DFT results

formula & space group & method & result \\
\hline
Y₂ScGaC₂O₂ & P2/m, #10 & DFT-r2SCAN & average distance from Sc to its 4 nearest neighbors 2.181 Å; average distance from Ga to its 4 nearest neighbors 2.122 Å \\
ScAl₄As₃Se₃ & Pmm2, #25 & DFT-r2SCAN & average distance from Sc to its 4 nearest neighbors 2.624 Å \\